Simulation summary

When intermetallic IrCoAl2 [P4/mmm] is calculated with DFT (PBE), the DOS within ~0.2 eV of EF is 0.250 states/eV per atom, the average vF is 4.944 10⁵ m/s, the spin polarization near EF is 32.32 % and the maximum atom-resolved spin moment is 0.349 μB.
We ran DFT (PBE) on the (11-20) surface plane of iron palladium [R-3m] (9.5 Å thick film) and found that its DOS within ~0.2 eV of EF is 0.938 states/eV per atom.
When a film with its surfaces parallel to the (111) planes of gold (thickness ~12 Å, Cu replacing the outermost Au atoms) is calculated with DFT (PBE), the DOS within ~0.2 eV of EF is 0.328 states/eV per atom.
When the (0001) surface of HfSn2 [P6222] (7.6 Å film) is calculated with DFT (PBE), the DOS within ~0.2 eV of EF is 0.811 states/eV per atom.
We ran DFT-LDA on the (10-10) surface plane of C1 N2 Nb2 Ti1 [P-3m1] (8.1 Å thick film) and found that its DOS within ~0.2 eV of EF is 0.534 states/eV per atom.
We ran r2SCAN meta-GGA on intermetallic RuNiAl2 [P4/mmm] and found that its DOS within ~0.2 eV of EF is 0.327 states/eV per atom and its average vF is 5.551 10⁵ m/s.
When the (010) surface of TiVO4 [Cmmm] (9.8 Å film) is calculated with DFT (PBEsol), the DOS within ~0.2 eV of EF is 0.345 states/eV per atom, the spin polarization near EF is 99.11 % and the maximum atom-resolved spin moment is 1.330 μB.
We ran DFT-LDA on the (111) surface of Al [Fm-3m] (9.3 Å film) and found that its DOS within ~0.2 eV of EF is 0.487 states/eV per atom.
When a (010) film of CoNiSi2 (about 12 Å thick (on the ordered crystal's own axes)) is calculated with DFT (PBE), the DOS within ~0.2 eV of EF is 0.500 states/eV per atom.
We ran r2SCAN meta-GGA on CdGeSe3 [R3m] and found that its DOS within ~0.2 eV of EF is 0.548 states/eV per atom.
We ran DFT (PBEsol) on the (110) surface of B2 NiMn [Pm-3m] (6.1 Å film) and found that its DOS within ~0.2 eV of EF is 0.784 states/eV per atom, its spin polarization near EF is -14.05 % and its maximum atom-resolved spin moment is 3.671 μB.
We ran PBE+D3(BJ) on InPN2 [P3m1] and found that its DOS within ~0.2 eV of EF is 0.219 states/eV per atom.
When Ge1 Si1 [Iba2] is calculated with DFT (PBE) (remark: doubtful), the DOS within ~0.2 eV of EF is 0.133 states/eV per atom.
When the (110) surface plane of intermetallic LiAg2Cd [Fm-3m] (6.9 Å thick film) is calculated with PBE+D3(BJ) (remark: doubtful), the DOS within ~0.2 eV of EF is 0.371 states/eV per atom.
We ran r2SCAN meta-GGA on a (10-10) film of NiCu2Al3 (about 7 Å thick ({211} on the underlying cubic axes)) and found that its DOS within ~0.2 eV of EF is 0.384 states/eV per atom.
We ran DFT (PBEsol) on the (001) surface plane of Nb1 P1 S1 [Immm] (5.9 Å thick film) and found that its DOS within ~0.2 eV of EF is 0.490 states/eV per atom.
When the cobalt nickel silicide Co2NiSi6 [I4/mmm] is calculated with DFT-LDA, the DOS within ~0.2 eV of EF is 0.263 states/eV per atom.
We ran DFT (PBEsol) on the (100) surface plane of cerium iron cobalt germanide CeFeCoGe2 [I-4m2] (6.0 Å thick film) (remark: doubtful) and found that its DOS within ~0.2 eV of EF is 1.484 states/eV per atom.
When the (010) surface of Sb2Te3 [Immm] (9.4 Å film) is calculated with DFT (PBEsol) (remark: doubtful), the DOS within ~0.2 eV of EF is 0.424 states/eV per atom.
We ran DFT (PBE) on intermetallic PtNi5 [Cmmm] and found that its DOS within ~0.2 eV of EF is 1.640 states/eV per atom, its spin polarization near EF is -75.41 % and its maximum atom-resolved spin moment is 0.686 μB.
We ran PBE+D3(BJ) on a freestanding sheet of niobium tungsten telluride NbWTe4 [Cm] (1 monolayer) and found that its DOS within ~0.2 eV of EF is 0.662 states/eV per atom.
When the (001) surface plane of rutile vanadium dioxide (5.7 Å thick film) is calculated with r2SCAN meta-GGA, the DOS within ~0.2 eV of EF is 0.387 states/eV per atom, the spin polarization near EF is 100 % and the maximum atom-resolved spin moment is 0.901 μB.
When a film with its surfaces parallel to the (0001) planes of lead (approximately 15 Å thick) is calculated with DFT (PBE), the DOS within ~0.2 eV of EF is 0.659 states/eV per atom.
We ran r2SCAN meta-GGA on rock-salt AlAs [Fm-3m] and found that its DOS within ~0.2 eV of EF is 0.349 states/eV per atom and its average vF is 7.430 10⁵ m/s.
When the (100) surface plane of intermetallic NiZnAl2 [P21/m] (12.4 Å thick film) is calculated with BLYP, the DOS within ~0.2 eV of EF is 0.371 states/eV per atom.
We ran AM05 on a film with its surfaces parallel to the (010) planes of titanium disilicide (thickness ~8 Å, Al replacing the outermost Si atoms) and found that its DOS within ~0.2 eV of EF is 0.681 states/eV per atom.
We ran r²SCAN+rVV10 on the (100) surface of CoNiAl2 [P21] (13.7 Å film) and found that its DOS within ~0.2 eV of EF is 0.603 states/eV per atom.
We ran r2SCAN meta-GGA on a film with its surfaces parallel to the (110) planes of intermetallic PtAgCuZn (film thickness ~9 Å, plane indexed on the ordered lattice) and found that its DOS within ~0.2 eV of EF is 0.338 states/eV per atom.
When the (110) surface of CrS2 [I-42d] (7.2 Å film) is calculated with DFT-LDA (remark: doubtful: the cells may differ in a second way, such as a distortion that only some of them made, so their differences needn't come from the stated change), the DOS within ~0.2 eV of EF is 0.690 states/eV per atom, the spin polarization near EF is 23.16 % and the maximum atom-resolved spin moment is 1.581 μB.
When the (100) surface plane of intermetallic CoPdNi [I4mm] (5.3 Å thick film) is calculated with DFT (PBE), the DOS within ~0.2 eV of EF is 1.311 states/eV per atom, the spin polarization near EF is -76.98 % and the maximum atom-resolved spin moment is 1.995 μB.
When a film with its surfaces parallel to the (111) planes of intermetallic AuBi2 (approximately 8 Å thick) is calculated with DFT-LDA, the DOS within ~0.2 eV of EF is 0.449 states/eV per atom.
We ran rev-vdW-DF2 on the (100) surface of LaIrGe3 [I4mm] (6.7 Å film) and found that its DOS within ~0.2 eV of EF is 0.396 states/eV per atom.